crystal & case & functional & remark & maximum total EI cross section [Å²] & electron impact energy at maximum σ$_{ion}$ [eV] \\
\hline
gaseous VBr3 & name: vanadium tribromide & binary-encounter-Bethe (BEB) theory on Hartree-Fock orbitals with an ωB97M-V threshold & not checked against measurements; its ionization threshold is unsure; Hartree-Fock's electronic state may differ from DFT's & 14.4 & 65 \\
gaseous SiMe3(NEtMe) & name: (ethylmethylamino)trimethylsilane & binary-encounter-Bethe (BEB) theory on Hartree-Fock orbitals with an ωB97M-V threshold & not checked against measurements & 22.2 & 74 \\
gaseous TaCl5 & name: tantalum pentachloride & binary-encounter-Bethe (BEB) theory on Hartree-Fock orbitals with an ωB97M-V threshold & not checked against measurements; Hartree-Fock's electronic state may differ from DFT's & 18.2 & 73 \\
gaseous NbMe2 & name: dimethylniobium & binary-encounter-Bethe (BEB) theory on Hartree-Fock orbitals with an ωB97M-V threshold & not checked against measurements; Hartree-Fock's electronic state may differ from DFT's & 12.3 & 66 \\